Computed values

* tetragonal HfZr3N4 (P4/mmm), substitutional F on the N site (FN) (next to 6 Zr), 1 in 16: PBEsol density of states N(E) averaged over approximately E_F ± 0.4 eV 0.351 states/eV per atom
* monoclinic Ru3CoAgAl5 (Cm), neutral Al vacancy defect (VAl) (next to 2 Ag, 4 Al, 1 Co and 3 Ru), 30-atom cell, from the pure elements: HSE06 (remark: doubtful: it includes the strain energy of another functional's geometry) defect formation enthalpy ΔH_f 2.26 eV
* monoclinic Sn3Ge3Si2 (Pm), substitutional In on the Sn site (InSn) (next to 1 Ge, 1 Si and 2 Sn), 1 in 12: r2SCAN+SOC (remark: doubtful: it includes the strain energy of another functional's geometry) energy of substitution 0.06 eV
* tetragonal MgPd8 (100) (I4/mmm), 8.2 Å film: SCAN+rVV10 (remark: doubtful: it includes the strain energy of another functional's geometry) E_surf 2.13 J/m^2
* orthorhombic K2CuPbN6O12 (Fmmm), neutral N vacancy defect (VN), 44-atom cell, from the pure elements: r²SCAN (remark: doubtful: this method may have relaxed the cell to another structure than the given one) defect formation enthalpy ΔH_f 1.16 eV
* tetragonal ScIn4N5 (100) (I4/m), 14.6 Å film: HSE06 computed VBM–CBM gap 0.78 eV
* bixbyite In2O3 (Ia-3), Ta substituting for In (site 1 of 2), 1 in 16: r²SCAN computed largest gap near E_F 1.658 eV, computed ε(lowest unoccupied) − ε(highest occupied) 0.000 eV [lab value: undoped In2O3 (cubic, Ia-3): band gap = 2.6 eV (indirect, forbidden)]
* orthorhombic Mg8AuAl2 (001) (Immm), 21.4 Å film: PBEsol density of states N(E) averaged over approximately E_F ± 0.2 eV 0.385 states/eV per atom
* tetragonal YScCu (P4/nmm), neutral Y-on-Sc antisite (YSc), 24-atom cell: HSE06 density of states N(E) averaged over approximately E_F ± 0.4 eV 0.867 states/eV per atom
* cubic neptunium monotelluride (NpTe) (Pm-3m): r²SCAN density of states N(E) averaged over approximately E_F ± 0.4 eV 1.165 states/eV per atom, degree of spin polarisation around E_F 89.64 %, maximum local spin moment 4.412 Bohr magnetons
* FeCoAl2, film with its surfaces parallel to the (110) planes, about 8 Å thick, with Pt for the outermost Co: r²SCAN (remark: doubtful) work function 4.89 eV
* monoclinic thiodithiazyl dichloride (N2S3Cl2) (P21), atomically thin sheet, 1 layer: rVV10 energy of cleavage 0.32 J/m^2
* MgNb2S4 (Pnnm), (001) surface, 6.7 Å film: PBEsol work function 4.12 eV
* Pt5PbSi (P4/mmm): r²SCAN lattice parameter a 3.994 Å, c-axis length 7.218 Å
* Mn2Fe2Ni3 (I4mm), Cu substituting for Ni (next to 4 Mn and 8 Ni), 16.7% Cu: r²SCAN (remark: doubtful: it relaxed to a cell whose proportions differ from the given one's by over 8%) density of states N(E) averaged over approximately E_F ± 0.4 eV 0.686 states/eV per atom, degree of spin polarisation around E_F -58.86 %, total spin magnetic moment of the cell 30.21 Bohr magnetons, maximum local spin moment 3.682 Bohr magnetons
* monoclinic potassium nitrite (KNO2) (P21/c), (010) surface, 9.5 Å film: LDA E_vac − E_VBM 5.18 eV
* orthorhombic V6W5Mo (001) (Immm), 6.4 Å film: BEEF-vdW (remark: doubtful: it includes the strain energy of another functional's geometry) E_surf 3.13 J/m^2
* half-Heusler ZrIrAs (110), 17.2 Å film: HSE12s EA 3.67 eV
* V2WFe (Fm-3m), neutral W-on-Fe antisite, 32-atom cell: PBEsol (remark: doubtful: the average over energy may be far from the value at the Fermi level itself, and can even change the other way) density of states N(E) averaged over approximately E_F ± 0.4 eV 0.735 states/eV per atom
* triclinic Mg3BeCd2Se6 (P1): TPSSh computed VBM–CBM gap 2.70 eV
* orthorhombic Ga3Al2P4Sb (010) (Imm2), 5.9 Å film: r²SCAN E_surf 0.90 J/m^2
* monoclinic MgZr3Co4 (C2/m): PBEsol computed VBM–CBM gap 0.00 eV
* cubic TaRhCuGa (110) (F-43m), 8.6 Å film: optB88-vdW (remark: doubtful: it includes the strain energy of another functional's geometry) E_surf 1.82 J/m^2
* tetragonal Fe2PtAl3 (P4/mmm), neutral Fe vacancy defect (VFe), 24-atom cell: LDA density of states N(E) averaged over approximately E_F ± 0.4 eV 0.732 states/eV per atom, total spin magnetic moment of the cell 0.019 Bohr magnetons, maximum local spin moment 0.006 Bohr magnetons